With r²SCAN+SOC, we obtain for CuHfPdPt [I-4m2, no. 119] a mean density of states in a window of roughly ±0.2 eV centred on E_F of 0.349 states/eV per atom and an average Fermi velocity of 5.712 10⁵ m/s.